Calculated properties

H_i point defect near the interface of a-HfO$_2$ on a-In$_2$O$_3$, host a-HfO$_2$, depth from interface 2: 0.9 Å, bonded neighbors: 1 O at q = +1, 2 In at q = -1 by HSE06 (remark: one site in one model; one charge is only metastable; not converged with the cell's size; this method missed its lab check) -> thermodynamic transition level ε(+1/-1) relative to the valence band maximum of amorphous In$_2$O$_3$ 3.92 eV, depth of the (+1/-1) defect level below the conduction band edge of amorphous In$_2$O$_3$ -1.88 eV, thermodynamic transition level ε(+1/-1) relative to the valence band maximum of amorphous HfO$_2$ 3.93 eV, depth of the (+1/-1) defect level below the conduction band edge of amorphous HfO$_2$ 1.63 eV